Within transition-state theory on optB88-vdW//r2SCAN+rVV10, the reaction MoF6 → MoF5* + F* at a full inhibitor layer of ethanol (bound by EtOH → C2H5O* + ½ H2; 6.7 per nm²) on bare W(110) (1.48 nm² cell, gas at 10 Pa) (remark: not checked against measurements; from a constrained structure, not a true saddle; the rate leaves out the wait in a deeper state, so may be far too fast; the top may be a constrained point on the way into the layer; with estimated vibrations) is found to have a log10(k$_{rev}$/s⁻¹) at 400 °C of 3.3 and a log10 of the probability of reaction per gas-surface collision at 400 °C of -0.4. Bis(ethylcyclopentadienyl)ruthenium adsorbed on a full inhibitor layer of aniline (bound by aniline + OH* → C6H6N* + H2O; 2.7 per nm²), less one molecule per cell, on Mo native oxide, modeled as a-MoO$_{3}$ with 4.1 OH/nm² (supercell area of 1.46 nm²) was studied in r2SCAN+rVV10 (remark: not checked against measurements; one patch of a glass that a learned potential made), where its E$_{ads}$ of the molecule (negative = bound) equals -0.97 eV. The reaction Ru(EtCp)2 → C14H17Ru* + H* (by C-H scission; Ru(EtCp)2 = bis(ethylcyclopentadienyl)ruthenium) at a full inhibitor layer of butanethiol (bound by BuSH + OH* → C4H9S* + H2O; 3.8 per nm²), less one molecule per cell, on amorphous RuO$_{2}$ film on Ru(0001) bearing 3.8 OH/nm² (model of the native oxide on Ru) (supercell area of 1.57 nm²) was studied in optB88-vdW//r2SCAN+rVV10 (remark: not checked against measurements; its electronic state is in doubt; one patch of a glass that a learned potential made; the reference layer relaxed to a lower form), where its adsorbed-product state energy with respect to the isolated reactants equals 0.89 eV. (cyclopentadienyl)tris(dimethylamido)hafnium adsorbed on a full inhibitor layer of octylphosphonic acid (bound by OctPO3H2 + NH2* → PC8H18O3* + NH3; 4.3 per nm²), less one molecule per cell, on a-Si$_{3}$N$_{4}$ with 4.3 NH$_{2}$/nm² and 4.3 NH/nm² (supercell area of 1.16 nm²) was studied in r2SCAN+rVV10 (remark: not checked against measurements; one patch of a glass that a learned potential made; the reference layer relaxed to a lower form; the slab has a lower form), where its E$_{ads}$ of the molecule (negative = bound) equals -0.73 eV. Tricarbonyl(trimethylenemethane)ruthenium adsorbed on a full inhibitor layer of phenol (bound by phenol + OH* → C6H5O* + H2O; 4.1 per nm²) on amorphous SiO$_{2}$ with 4.1 OH/nm² (supercell area of 1.45 nm²) was studied in transition-state theory on HSE06-D3(BJ)//r2SCAN+rVV10 (remark: not checked against measurements; one patch of a glass that a learned potential made; the slab has a lower form; with estimated vibrations), where its log10(k$_{des}$/s⁻¹) for molecular desorption at 150 °C equals 12.4. MoCl5 adsorbed on a full inhibitor layer of aniline (bound by aniline → C6H6N* + ½ H2; 4.0 per nm²) on ruthenium (0001) surface with an ordered (2×2) oxygen adlayer in hcp hollows at 1/4 monolayer coverage (at a gas pressure of 10 Pa, in a 1.76 nm² simulation cell) was studied in transition-state theory on r2SCAN+rVV10 (remark: not checked against measurements; each molecule is taken to wait as the bound ion; the adsorbed precursor is ionized, so this holds only at about one per cell; with estimated vibrations), where its log10 θ$_{eq}$ of the intact molecule at 400 °C, neglecting reactions equals -1.4. The reaction CoCp2 → Co(C5H5)* + C5H5* (CoCp2 = bis(cyclopentadienyl)cobalt) at a full inhibitor layer of butanethiol (bound by BuSH → C4H9S* + ½ H2; 6.1 per nm²), less one molecule per cell, on clean cobalt (0001) surface (supercell area of 1.47 nm²) was studied in rev-vdW-DF2//r2SCAN+rVV10 (remark: not checked against measurements; a surface atom is drawn up, over an unknown barrier; from a constrained structure, not a true saddle; its electronic state is in doubt; the inhibitors move aside, over an unknown barrier), where its activation energy from the adsorbed state equals 4.58 eV. Within transition-state theory on optB88-vdW//r2SCAN+rVV10, the reaction Ru(tmm)(CO)3 → Ru(tmm)(CO)2* + CO (Ru(tmm)(CO)3 = tricarbonyl(trimethylenemethane)ruthenium) at a full inhibitor layer of (dimethylamino)trimethylsilane (bound by SiMe3(NMe2) + H* → SiC3H9* + C2H7N; 2.8 per nm²) on wurtzite ZnO(0001) surface hydroxylated with 5.6 OH/nm² at bridging sites (at a gas pressure of 10 Pa, in a 1.44 nm² simulation cell) (remark: not checked against measurements; a structure isn't fully relaxed; from a constrained structure, not a true saddle; the polar slab has an unscreened field; with estimated vibrations) is found to have a log10 of the rate constant from the adsorbed state in s⁻¹ at 250 °C of -20.3. The reaction [C8H17S]* + Hf(NMe2)4 → NMe2* + [C8H17S]Hf(NMe2)3 (Hf(NMe2)4 = tetrakis(dimethylamido)hafnium) at a full inhibitor layer of 1-octanethiol (bound by OctSH + OH* → C8H17S* + H2O; 4.2 per nm²), less one molecule per cell, on amorphous HfO$_{2}$ with 6.7 OH/nm² (at a gas pressure of 10 Pa, in a 1.19 nm² simulation cell) was studied in transition-state theory on rev-vdW-DF2//r2SCAN+rVV10 (remark: not checked against measurements; from a constrained structure, not a true saddle; one patch of a glass that a learned potential made; the products lie above the transition state; with estimated vibrations), where its Arrhenius activation energy at 250 °C, relative to the adsorbed state equals 1.01 eV, its log10 of the rate constant from the adsorbed state in s⁻¹ at 250 °C equals -2.2, its log10(k$_{rev}$/s⁻¹) at 250 °C equals 12.9 and its log10 of the probability of reaction per gas-surface collision at 250 °C equals -15.6. Within transition-state theory on rev-vdW-DF2//r2SCAN+rVV10, the reaction [C2H5S]* + Mo(CO)6 → [C2H5S]Mo(CO)5* + CO at a full inhibitor layer of ethanethiol (bound by EtSH → C2H5S* + ½ H2; 5.0 per nm²) on bare TiN(100) surface (at a gas pressure of 10 Pa, in a 1.78 nm² simulation cell) (remark: not checked against measurements; an unconfirmed saddle; other bonds change too; with estimated vibrations) is found to have a log10(k$_{rev}$/s⁻¹) at 250 °C of 7.0 and a log10 of the probability of reaction per gas-surface collision at 250 °C of -19.5. Tetrakis(dimethylamido)hafnium adsorbed on bare cubic TaN(100), distorted (1.54 nm² cell, gas at 10 Pa) was studied in transition-state theory on rev-vdW-DF2//r2SCAN+rVV10 (remark: not checked against measurements; a structure isn't fully relaxed; includes a rearrangement of the surface; its electronic state is in doubt; the ideal slab's distortion is peculiar to this cell), where its log10 θ$_{eq}$ of the intact molecule at 250 °C, neglecting reactions equals 0.0. Within r2SCAN+rVV10, the reaction [C6H5N]H* + MoO2(acac)2 → [C6H5N]MoO2(acac)* + Hacac (MoO2(acac)2 = bis(acetylacetonato)dioxomolybdenum) at a full inhibitor layer of aniline (bound by aniline + OH* → C6H6N* + H2O; 4.5 per nm²), less one molecule per cell, on amorphous Al$_{2}$O$_{3}$ with 7.2 OH/nm² (supercell area of 1.11 nm²) (remark: one patch of a glass that a learned potential made; the slab has a lower form) is found to have a H–O distance between the reacting atoms in the transition state of 1.14 Å, a Mo–N distance between the reacting atoms in the transition state of 2.08 Å, a N–H distance between the reacting atoms in the transition state of 1.42 Å, a min of the two reacting Mo-O distances at the TS of 2.15 Å and a transition-state Mo-O distance of the reacting pairs, longer of the two of 3.43 Å. Within r2SCAN+rVV10, the reaction Ru(tmm)(CO)3 → C7H5O3Ru* + H* (by C-H scission, and then H2O leaves to the gas; Ru(tmm)(CO)3 = tricarbonyl(trimethylenemethane)ruthenium) at a full inhibitor layer of aniline (bound by aniline + OH* → C6H6N* + H2O; 3.6 per nm²) on wurtzite-structure (B4) CoO(0001) with 5.7 bridging OH per nm², standing in for the native oxide of cobalt (supercell area of 1.40 nm²) (remark: not checked against measurements; other bonds change too) is found to have an adsorbed-product state energy with respect to the isolated reactants of 1.00 eV. Within rev-vdW-DF2//r2SCAN+rVV10, MoO2Cl2 adsorbed on a full inhibitor layer of (dimethylamino)trimethylsilane (bound by SiMe3(NMe2) → SiC5H14N* + ½ H2; 2.0 per nm²), less one molecule per cell, on clean rhodium (111) surface (supercell area of 0.99 nm²) (remark: not checked against measurements; its electronic state is in doubt; r2SCAN+rVV10's magnetism here may be an artefact) is found to have an E$_{ads}$ of the molecule (negative = bound) of -2.31 eV. Bis(ethylcyclopentadienyl)ruthenium adsorbed on a full inhibitor layer of 1,3-diisopropylimidazol-2-ylidene (bound by IiPr → IiPr*; 1.3 per nm²), less one molecule per cell, on clean copper (111) surface (supercell area of 1.48 nm²) was studied in r2SCAN+rVV10 (remark: not checked against measurements), where its E$_{ads}$ of the molecule (negative = bound) equals -1.22 eV. The reaction Cl* + Si3H8 → SiH3* + SiH2(SiH3)Cl on chlorine-passivated Si$_{0.5}$Ge$_{0.5}$(100)-(2×1) surface with a single Cl on every dimer atom (supercell area of 1.22 nm²) was studied in r2SCAN+rVV10 (remark: one random arrangement of the alloy), where its bond distance of the new Si-Ge bond in the final state equals 2.39 Å.